* L12 TiRh₃, Zr on the Ti site (Zr_Ti), doped with 25% zirconium: r2SCAN+SOC density of states within about 0.4 eV of the Fermi energy 0.854 states/eV per atom
* La2 O1 S2 (space group #72), neutral La self-interstitial (Laᵢ), supercell of 30 atoms: r2SCAN largest displacement of a host atom 0.786 angstrom